DFT results

compound, system, theory, remark, result
TiSi₂O₆ (amorphous), "reaction Si-O + NH3 → Si-NH2 + H-O of one molecule with one Si-O bond, single reactive Si–O bond (1.64 Å, chosen for low TS energy), attacked Si coordinated to 4 O, leaving O coordinated to 1 Si and 1 Ti, making 140° with the bond, in the post-reaction structure", r²SCAN+rVV10, a learned potential made the glass, Si–O distance (attacked atom to leaving atom) 3.27 Å; distance between the attacked Si and the N of the molecule 1.73 Å; internuclear distance r from the transferred H to the N of the attacking molecule 1.60 Å; separation between the departing oxygen and the hydrogen being transferred 1.03 Å
La₂Si₂O₇ (amorphous), "reaction Si-O + CH3OH → Si-OCH3 + H-O of one molecule with one Si-O bond, 1.62 Å Si–O bond, the one site taken for a low TS, attacked Si neighbours 4 O, leaving O neighbours 1 Si and 2 La, 85° and 125° to the bond, FS", r²SCAN+rVV10, a learned potential made the glass; other bonds change too, Si–O distance (attacked atom to leaving atom) 3.05 Å; distance between the attacked Si and the O of the molecule 1.68 Å; internuclear distance r from the transferred H to the O of the attacking molecule 2.86 Å; separation between the departing oxygen and the hydrogen being transferred 0.98 Å
amorphous carbon-doped silicon oxide (SiCOH) with a methyl/Si molar ratio of unity (represented by Si₂₂C₂₂O₃₃H₆₆), "reaction Si-O + H2S → Si-SH + H-O of one molecule with one Si-O bond, product, one typical site with d(Si–O) = 1.61 Å and ∠Si–O–Si = 149° before reaction, attacked Si bound to 3 O + 1 C, leaving O to 2 Si", r²SCAN+rVV10, the glass is a bond-switching model, Si–O distance (attacked atom to leaving atom) 3.55 Å; distance between the attacked Si and the S of the molecule 2.14 Å; internuclear distance r from the transferred H to the S of the attacking molecule 2.45 Å; separation between the departing oxygen and the hydrogen being transferred 0.97 Å
compacted amorphous SiO₂, "reaction Si-O + HCl → Si-Cl + H-O of one molecule with one Si-O bond, product of attack on Si with 4 O ligands, at one bond of length 1.64 Å selected for a low TS, leaving O attached to 2 Si at 133° relative to the bond", r²SCAN+rVV10, the glass is a bond-switching model, Si–O distance (attacked atom to leaving atom) 2.89 Å; distance between the attacked Si and the Cl of the molecule 2.04 Å; internuclear distance r from the transferred H to the Cl of the attacking molecule 2.66 Å; separation between the departing oxygen and the hydrogen being transferred 0.97 Å
HfSiO₄ (amorphous), "reaction Si-O + H2S → Si-SH + H-O of one molecule with one Si-O bond, product state of a bond of 1.66 Å taken as typical, attacked Si having 4 O neighbours, leaving O having 1 Si and 2 Hf neighbours at 100° and 101° from the bond", r²SCAN+rVV10, a learned potential made the glass; other bonds change too, Si–O distance (attacked atom to leaving atom) 2.95 Å; distance between the attacked Si and the S of the molecule 2.12 Å; internuclear distance r from the transferred H to the S of the attacking molecule 2.36 Å; separation between the departing oxygen and the hydrogen being transferred 0.97 Å